DFT results

H/Si(100)-(2×1) (1 ML, one H per dimer atom), surface Si atom (bonded to H and 2 Si, and to C of the adsorbate; 0.1 Å above the adsorbate-free surface's top heavy atom; one of 2 alike) beside reacted NiCp2 (inserted into a surface Si-Si bond), adsorbate coverage of 0.85 per nm² by r²SCAN ΔSCF on r²SCAN+rVV10 geometries (remark: its lab check passed, but had no case like this; other products may be lower) -> Si 2p3/2 core-level binding energy (CLBE, from the surface's pre-adsorption vacuum level, aligned to one measured peak) 104.18 eV, Si 2p3/2 core-level shift with respect to the substrate line 0.34 eV, Si 2p3/2 CLS in the initial-state approximation, relative to the substrate peak -0.06 eV, final-state contribution to the Si 2p3/2 core-level shift relative to the substrate peak 0.40 eV
non-crystalline HfO$_{2}$ with 6.7 surface OH groups per square nanometer, reaction O-[C4H12NSi]* + Hf(NMe2)4 → O-Hf(NMe2)3* + [C4H12NSi]NMe2 (Hf(NMe2)4 = tetrakis(dimethylamido)hafnium) at a full inhibitor layer of bis(dimethylamino)dimethylsilane (bound by SiMe2(NMe2)2 + H* → SiC4H12N* + C2H7N; 1.7 per nm²), less one molecule per cell,, in-plane cell area 1.19 nm² by ωB97M-V//r²SCAN+rVV10 (remark: not checked against measurements; one patch of a glass that a learned potential made; other bonds change too; the separated products may be too high) -> overall reaction energy, separated reactants to separated products -0.30 eV